{"formula": "HZO (HfZrO4)", "sg": "Cmmm, No. 65", "case": "W_{Hf} center", "xc": "HSE06", "remark": "a further charge may be stable", "highest stable charge [e]": 2, "lowest stable charge [e]": -1}
{"formula": "As_2O≡Ga• centre near the interface of Al2O3 on Ga-terminated GaAs(001)", "case": "0.8 Å into the GaAs from interface 1, the upper cation-terminated (001) face of GaAs against Al2O3, total charge 0, reaction: Ga• + H2O → Ga-OH + H", "xc": "r²SCAN+rVV10", "remark": "one path at one site in one model; the released atom ends up bonded, not free; an end point may not be fully relaxed; not checked against measurements", "energy of the transition state relative to the neutral dangling bond alone and H2O in the gas [eV]": 0.02}
{"formula": "rock salt AlN with Mg on 8.33% of the cation sites and O on 8.33% of the anion sites", "case": "stress-free, one quasi-random Al44Mg4N44O4 cell", "xc": "HSE06 on r²SCAN+rVV10 geometries", "remark": "this method missed its lab check", "calculated band gap (counting any defect levels) [eV]": 5.96}
{"formula": "hydroxylated monoclinic ZrO2(-111), with 4.5 bridging OH per nm²", "case": "surface Zr atom (bonded to 7 O, and to O of the adsorbate; 1.9 Å below the adsorbate-free surface's top heavy atom) beside reacted H2O2 (split into HO2 (on Zr) and H (on O)), coverage 0.75 per nm²", "xc": "r²SCAN ΔSCF on r²SCAN+rVV10 geometries", "remark": "its lab check passed, but had no case like this; its calibration, in a metal, may not carry over; other products may be lower; less sure for a transition metal in a compound", "core-level Zr 3d5/2 binding energy (from the vacuum level of the adsorbate-free surface, calibrated to one measured line) [eV]": 186.34}